DFT results

According to HSE, the Mg–Si complex ($\mathrm{Mg_{Zr}}$–$\mathrm{Si_{Zr}}$) in monoclinic ZrO$_2$ (charge -1, spin 1/2, about C1 symmetry, nucleus: Zr with 7 O at 2.04 to 2.30 Å, 2.15 Å from the atom with the most spin) (remark: this charge is never the stable one) has a quadrupole coupling eQVzz/h of ⁹¹Zr of -16.1 MHz, a field-gradient asymmetry η of 0.55, a net spin on the atom (in its Voronoi cell) of -0.010 electrons, a net s spin on the atom (in its PAW sphere) of -0.002 electrons and a net d spin on the atom (in its PAW sphere) of -0.009 electrons.